| formula | symmetry | functional | remark | HSE06 mean altermagnetic band splitting [eV] |
|---|---|---|---|---|
| spinel CoMn2O4 | - | a study of an altermagnet's splitting in HSE06 (with r2SCAN+U's k-mesh correction) | - | 0.036 |
| olivine Mn2GeS4 | - | a study of an altermagnet's splitting in HSE06 (with r2SCAN's k-mesh correction) | from a coarse k-mesh | 0.021 |
| Mn2FeCl6 | Pbcn, No. 60 | a study of an altermagnet's splitting in HSE06 (with r2SCAN+U's k-mesh correction) | from a coarse k-mesh | 0.005 |